At the rVV10 level, a free-standing 2D crystal of NbTe2 [No. 194] (layer number N = 1) shows a cleavage energy Ecl of 0.56 J m⁻². According to rVV10, a free-standing 2D crystal of TaTe4I [No. 2] (thickness of 2 layers) has a cleavage energy Ecl of 0.39 J m⁻². According to r2SCAN+rVV10, a free-standing 2D crystal of NaAlP2Se6 [No. 5] (layer number N = 1) has a cleavage energy Ecl of 0.24 J m⁻². At the PET-MAD-S 1.6+D3(BJ) (machine-learned potential) level, a sheet of BSe [Fmm2] (4 layers) shows a cleavage energy Ecl of 0.33 J m⁻². According to rVV10, a free-standing 2D crystal of Nb2WMo2S10 [No. 8] (layer number N = 1) has a cleavage energy Ecl of 0.49 J m⁻². At the rVV10 level, a free-standing 2D crystal of Ge2Bi2S5 [No. 164] (layer number N = 1) shows a cleavage energy Ecl of 0.37 J m⁻². According to r2SCAN+rVV10, a free-standing 2D crystal of MoTlOCl4 [No. 5] (thickness of 2 layers) has a cleavage energy Ecl of 0.26 J m⁻². According to HSE06+D3(BJ), a free-standing 2D crystal of YbOBr [No. 129] (layer number N = 1) has a cleavage energy Ecl of 0.52 J m⁻². According to PET-OMat-S+D3(BJ) (machine-learned potential), a sheet of Hf2SSe3 [P2/m] (2 layers) has a cleavage energy Ecl of 0.43 J m⁻². At the rVV10 level, a free-standing 2D crystal of V2SnPt2Se10 [No. 8] (layer number N = 1) shows a cleavage energy Ecl of 0.46 J m⁻². At the rVV10 level, a sheet of TiSn4Se10 [C2/m] (1 layer) shows a cleavage energy Ecl of 0.39 J m⁻². According to HSE06+D3, a free-standing 2D crystal of Sc2CF2 [No. 164] (thickness of 2 layers) has a cleavage energy Ecl of 0.37 J m⁻². At the rVV10 level, a free-standing 2D crystal of NbS2 [No. 160] (layer number N = 1) shows a cleavage energy Ecl of 0.55 J m⁻². At the r2SCAN+D3(BJ) level, a free-standing 2D crystal of VPtSSe3 [No. 8] (thickness of 2 layers) shows a cleavage energy Ecl of 0.46 J m⁻². At the rVV10 level, a free-standing 2D crystal of In5GaSe3S3 [No. 8] (layer number N = 1) shows a cleavage energy Ecl of 0.32 J m⁻². At the HSE06+D3 level, a free-standing 2D crystal of MoSSe [No. 59] (layer number N = 1) shows a cleavage energy Ecl of 0.35 J m⁻². At the r2SCAN+D3(BJ) level, a free-standing 2D crystal of SnGeSSe3 [No. 8] (thickness of 2 layers) shows a cleavage energy Ecl of 0.34 J m⁻². According to r2SCAN+D3(BJ), a sheet of HfTaS3Se [Pm] (3 layers) has a cleavage energy Ecl of 0.44 J m⁻². At the rVV10 level, a free-standing 2D crystal of MgSnGe2O6 [No. 146] (layer number N = 1) (remark: doubtful: this method may have relaxed the cell to another structure than the given one) shows a cleavage energy Ecl of 0.36 J m⁻². According to MACE-MPA-0+D3(BJ) (machine-learned potential), a sheet of HfSeH2 [R-3m] (1 layer) has a cleavage energy Ecl of 0.68 J m⁻². At the HSE06+D3 level, a free-standing 2D crystal of LiTlCl4 [No. 12] (thickness of 3 layers) shows a cleavage energy Ecl of 0.15 J m⁻². According to r2SCAN+D3(BJ), a free-standing 2D crystal of TiCl3 [No. 15] (layer number N = 1) has a cleavage energy Ecl of 0.20 J m⁻². At the HSE06+D3 level, a free-standing 2D crystal of Hf4SSe6Te [No. 8] (layer number N = 1) shows a cleavage energy Ecl of 0.23 J m⁻². According to rVV10, a sheet of ZrSn2S2Se4 [Cm] (1 layer) has a cleavage energy Ecl of 0.35 J m⁻². According to MACE-MPA-0+D3(BJ) (machine-learned potential), a free-standing 2D crystal of LuSbI6 [No. 5] (layer number N = 1) has a cleavage energy Ecl of 0.20 J m⁻². According to SevenNet-0+D3(BJ) (machine-learned potential), a free-standing 2D crystal of Hf3Pt2Se10 [No. 12] (thickness of 2 layers) has a cleavage energy Ecl of 0.48 J m⁻². According to PET-OMAD-S+D3(BJ) (machine-learned potential), a sheet of Al2Si2P3Br3 [P31m] (2 layers) has a cleavage energy Ecl of 0.42 J m⁻². At the PET-OMAD-S+D3(BJ) (machine-learned potential) level, a free-standing 2D crystal of AlPSe3 [No. 146] (thickness of 4 layers) shows a cleavage energy Ecl of 0.62 J m⁻². According to rVV10, a free-standing 2D crystal of MoVSeTe3 [No. 12] (thickness of 4 layers) has a cleavage energy Ecl of 0.49 J m⁻². At the vdW-DF2 level, a free-standing 2D crystal of Zr2NbTe6 [No. 12] (layer number N = 1) shows a cleavage energy Ecl of 0.25 J m⁻². According to rVV10, a free-standing 2D crystal of Sn3TeSe8 [No. 166] (layer number N = 1) has a cleavage energy Ecl of 0.36 J m⁻². According to DFT (LDA), a free-standing 2D crystal of ZnIn2S4 [No. 186] (layer number N = 1) has a cleavage energy Ecl of 0.46 J m⁻².